* HfVS2Se2 [C2/m]: HISS maximum local spin moment 1.703 μB
* Fr2MoOI5 [I4mm], -4.5% uniaxial strain along [110], other dimensions held: HSE (remark: not the ground state) maximum local spin moment 0.472 μB, strain energy Es 3.359 meV per atom, applied uniaxial stress (σ > 0 for tension) -0.552 GPa
* KCoO2 [P4/nmm]: AK13 (remark: not the ground state) maximum local spin moment 2.926 μB
* PbMnF6 [R-3]: DD-RSH-CAM maximum local spin moment 3.127 μB